{"formula": "Mo-site S at the symmetric tilt grain boundary with (112) boundary plane and [11̄0] tilt axis in C11b MoSi₂", "case": "substituted for the most compressed Mo atom, one solute atom per 0.82 nm² of grain boundary", "xc": "r2SCAN meta-GGA", "remark": "not checked against measurements; the solute relaxes over 1 Å off that site", "segregation energy E_seg (zero: solute substituting in bulk MoSi₂, negative: bound) [eV]": -1.21}